Within r2SCAN, the Rh2TiScSbTe(112) surface (space group P-4m2) is found to have a surface energy of 1.35 J/m2.
La7O8Te2 (space group I4mm) was studied in r2SCAN+D4, where its energy of formation equals -3.36 eV/atom.
Within r2SCAN, MoTl2O6 (space group C2/c) is found to have a density of 8.39 g/cm³, an energy above competing phases of 9 meV/atom and a cohesive energy of 4.33 eV/atom.
Within r2SCAN, a neutral magnesium vacancy in VMgO2 (space group P2/c) (under magnesium-rich conditions) is found to have a defect formation energy of 1.80 eV.
Within PBE0, BiCa16Si7O31F (space group Pm) is found to have a computed band gap of 6.28 eV.
NaGe2 (space group C2/m) was studied in a learned potential, on a structure that the potential relaxed and DFT didn't, where its volume by a learned potential, on a structure that it relaxed and DFT didn't equals 23.35 Å³ per atom, its formation energy by a learned potential, on a structure that it relaxed and DFT didn't equals -0.053 eV per atom and its energy above rivals by a learned potential, on a structure that it relaxed and DFT didn't equals 53 meV per atom.
Zr15Ge6C10 (space group P-3m1) was studied in r2SCAN, where its shear modulus equals 111 GPa and its Young's modulus equals 272 GPa.
Within PBEsol, SnMgK2Se2S2 (space group P-42_1m) is found to have a bulk modulus of 24 GPa.
TiTe2 (space group P-3c1) was studied in r2SCAN+rVV10, where its energy of formation equals -0.81 eV/atom. Experimentally, TiTe2 (P-3m1) has a formation enthalpy of -50.9 kcal/mol.
Sc4C3 (space group R-3m) was studied in r2SCAN+rVV10, where its shear modulus equals 62 GPa and its Young's modulus equals 157 GPa.
Sc4P3 (space group R-3m) was studied in r2SCAN, where its net moment equals 0.00 μB/atom.
Within r2SCAN, the (130) surface of Nb2Fe2GeSi (space group Pmc21) is found to have a work function of 4.36 eV.